Calculated properties

With HISS+SOC, we obtain for O2PdRu (R-3m) a theoretical bandgap of 0.00 eV.